Computed values

PET-MAD-S 1.6 (machine-learned potential) gives the Sr-Ca-Ag-Mg compound SrCaAgMg (Pm, #6) a mean atomic volume of 32.6 Å³/atom.
r²SCAN gives Bi3Sb2S2 (C2/m, #12) a mean atomic volume of 30.8 Å³/atom.
LDA gives SiH4 (I-43m) a mean atomic volume of 10.6 Å³/atom.
HSE06 gives MgCd5S3Te3 (Cm, #8) a mean atomic volume of 29.6 Å³/atom.
PBEsol predicts that Al2Ga3N4P (Cm, #8) has a mean atomic volume of 12.4 Å³/atom.
GAM predicts that the molybdenum tungsten boride MoWB4 (R3m, #160) has a mean atomic volume of 8.8 Å³/atom.
PET-OMAD-S (machine-learned potential) predicts that Be4Zn2Se5Te (P3m1) (+1% biaxial strain in the (0001) plane) has a mean atomic volume of 19.9 Å³/atom.
MACE-MPA-0 (machine-learned potential) predicts that the Hf-Zr-Co-Sn compound Hf2Zr4CoSn2 (Amm2, #38) has a mean atomic volume of 21.0 Å³/atom.